1. bare alpha-Al2O3 (0001), surface Al atom (bonded to 3 O, and to F of the adsorbate; 0.4 Å above the adsorbate-free surface's top heavy atom) beside intact adsorbed SiF2, surface coverage 0.73 nm⁻²: HSE06 ΔSCF on r2SCAN+rVV10 geometries (remark: its lab check passed, but had no case like this; partly dissociated, with a bond stretched by over 18%; at best metastable, as a reacted form is lower) Al 2p3/2 binding energy shift relative to the substrate peak 0.78 eV
2. F-covered AlN(0001) (3 F per 4 topmost Al), surface Al atom (bonded to 3 N, and to C of the adsorbate; 1.8 Å below the adsorbate-free surface's top heavy atom) beside reacted GaMe3 (split into C2H6Ga (on Al and F) and CH3 (on Al)), surface coverage 1.00 nm⁻²: PBEsol ΔSCF on r2SCAN+rVV10 geometries (remark: its lab check passed, but had no case like this; the slab has an unscreened polarization field; the slab's own field lowers the top's lines by roughly 0.55 eV against the substrate's; other products may be lower) Al 2p3/2 binding energy shift relative to the substrate peak 0.43 eV